DFT results

Al3La2Zn2 [Cmcm] was studied in LDA, where its bulk modulus equals 70 GPa.
Cs2MgSi [Cmcm] was studied in HSE06, where its bulk modulus equals 12 GPa.
La2P2RhRu3Si2 [C2] was studied in MACE-MPA-0 (machine-learned potential), where its bulk modulus equals 130 GPa.
MoSi4W3Zr4 [C2/m] was studied in PET-MAD-S 1.6 (machine-learned potential), where its bulk modulus equals 176 GPa.
Cu2FrLiNa2P2 [C2/m] was studied in PET-MAD-S 1.6 (machine-learned potential), where its bulk modulus equals 26 GPa.
Al6Ni3Ti [Amm2] was studied in MACE-MPA-0 (machine-learned potential), where its bulk modulus equals 126 GPa.
Within HSE06, Al2SeSn [I-42d] is found to have a bulk modulus of 52 GPa.
Within PET-OMAD-S (machine-learned potential), Pd2Si2Zr [Cmc21] is found to have a bulk modulus of 164 GPa.